PBEsol run on (110)-oriented rock-salt SrO/BaO superlattice, 2/1 cation-layer stacking, stress-free (remark: not checked against measurements) finished: energy relative to 0.667 rock-salt SrO + 0.333 rock-salt BaO = 42.8 meV per formula unit